First-principles data

formula & symmetry & system & theory & strain energy [meV atom⁻¹] & average in-plane normal stress (+ tensile, − compressive) [GPa] \\
\hline
chalcopyrite MgSiN2 & I-42d & +3% biaxial strain in the (001) plane, other dimensions held & r²SCAN & 23.16 & 11.35 \\
alpha-SnS & Pnma & -2% biaxial strain in the (100) plane & LDA & 6.055 & -2.203 \\